Calculated properties

| compound | theory | remark | Schottky barrier Φ$_n$ [eV] | Schottky barrier Φ$_p$ [eV] |
|---|---|---|---|---|
| fcc Cu(111)/cubic RuSi(110) | r2SCAN+rVV10 with HSE06 band edges | this method failed a lab check: a barrier's change between two metals on one substrate | 0.451 | 0.246 |